AuSbCl6 (space group #2) was studied in r2SCAN+rVV10 shifted to the HSE06 gap, where its zero-frequency electronic refractive index equals 2.19, its electronic contribution to the dielectric constant equals 4.78, its index of refraction at 589 nm equals 2.99, its Δn(λ → ∞) equals 0.594, its birefringence at 589 nm equals 2.213 and its photon energy hν at the 1 per micron onset of direct absorption equals 2.13 eV. Within r2SCAN+U, ZnNiVO4 (space group #20) is found to have an energy above the convex hull of 0.0 meV per atom and a calculated density of 5.47 g/cm3.